First-principles data

SnGeSi4N8 (Pm, #6), ε_[001] = -3%, uniaxial by GFN1-xTB (tight binding) => strain energy per atom 5.992 meV atom⁻¹, uniaxial stress (tension positive) -5.420 GPa
Sn2WMoS8 (Pmm2, #25), biaxial ε_∥ = -4.5%, (100) plane by r2SCAN+rVV10 (remark: doubtful: it includes the strain energy of another functional's geometry) => strain energy per atom 5.418 meV atom⁻¹
GaAl2Sb3 (P3m1), -1.2% uniaxial strain along [0001] by DFT-PBE => strain energy per atom 1.248 meV atom⁻¹, uniaxial stress (tension positive) -1.071 GPa
zinc selenide, ε_[111] = -1%, uniaxial by DFT-PBEsol => strain energy per atom 0.770 meV atom⁻¹, uniaxial stress (tension positive) -0.996 GPa